When Pt1 Sc1 Sn1 (No. 186) is calculated with DFT-LDA (remark: doubtful), the density of states within about 0.2 eV of the Fermi level is 0.731 states/eV per atom.